First-principles data

According to DFT-PBE, a neutral S vacancy (site 1 of 5) in a sheet of In2Ga4SeS5 (36-atom cell) has a theoretical largest spacing between adjacent energy levels near the Fermi level of 0.725 eV and a theoretical HOMO-LUMO gap of 0.725 eV.